DFT results

Within r2SCAN+rVV10, rhombohedral SnAsTe3 (R3m) is found to have a formation energy of -0.10 eV/atom. tetragonal Sn (I41/a) was studied in DFT (r2SCAN), where its formation energy equals 0.10 eV/atom. In experiments on Sn (grey, Fd-3m), the formation enthalpy is -2.1 kJ/mol, or -0.0218 eV/atom (relative to white Sn). Within r2SCAN+U, cubic Li2Fe3RuO8 (P4332) is found to have a formation energy of -1.70 eV/atom. Within r2SCAN+U, trigonal MnPdF6 (P-31c) is found to have a formation energy of -2.09 eV/atom. Within DFT (r2SCAN), orthorhombic RbNbB2O6 (Pmn21) is found to have a formation energy of -2.70 eV/atom. Pb2Cl3F (Fdd2) was studied in hybrid DFT (HSE06), where its formation energy equals -1.47 eV/atom. Within DFT (PBE), TiRe2 (I4/mmm) is found to have a formation energy of -0.33 eV/atom. monoclinic SrI2 (C2/m) was studied in DFT (LDA), where its formation energy equals -1.67 eV/atom. In experiments on SrI2 (Pbca), the formation enthalpy is -558.1 kJ/mol (298 K). Within DFT (PBE), tetragonal La2Au2Pb (P4/mbm) is found to have a formation energy of -0.81 eV/atom. stannite Cu2CdSnTe4 was studied in r2SCAN+rVV10, where its formation energy equals -0.24 eV/atom. Within r2SCAN+rVV10, tetragonal MgTiVO4 (P4122) is found to have a formation energy of -3.03 eV/atom. rhombohedral IrSi3As3 (R3c) was studied in DFT (r2SCAN), where its formation energy equals -0.27 eV/atom. tetragonal Pr2O2Te (I4/mmm) was studied in DFT (PBE), where its formation energy equals -2.81 eV/atom. Within r2SCAN+rVV10, BeMnGeTe4 (I-4) is found to have a formation energy of -0.27 eV/atom. Within DFT (PBE), orthorhombic K2PdBi2 (Cmcm) is found to have a formation energy of -0.32 eV/atom. Within DFT (r2SCAN), trigonal NaCdF3 (P-31c) is found to have a formation energy of -2.64 eV/atom. Within r2SCAN+U, CsCuMnF6 (C2/c) is found to have a formation energy of -2.60 eV/atom. BiCuOTe (P4/nmm) was studied in r2SCAN+D4, where its formation energy equals -0.62 eV/atom. triclinic Ca2CoAlO5 (P1) was studied in r2SCAN+U, where its formation energy equals -2.76 eV/atom. AlB2-type BaGa2 was studied in DFT (PBE), where its formation energy equals -0.48 eV/atom. trigonal Rb2NbVBr6 (P-3m1) was studied in r2SCAN+rVV10, where its formation energy equals -1.46 eV/atom. Within DFT (PBE), double perovskite Sr2MgWO6 (I4/m) is found to have a formation energy of -2.75 eV/atom. rhombohedral ZrCo3B2 (R-3m) was studied in DFT (PBE), where its formation energy equals -0.58 eV/atom. AgPd3O4 (Pm-3n) was studied in DFT (PBEsol), where its formation energy equals -0.39 eV/atom.